Calculated properties

volume diffusion of lanthanum in rhodium was studied in DFT-r2SCAN (remark: this method missed its lab check), where its ΔE_sub of La relative to the most stable La state there equals 0.00 eV and its energy of substitutional La paired with an Rh-site vacancy, relative to the lowest-energy La state there equals 0.64 eV.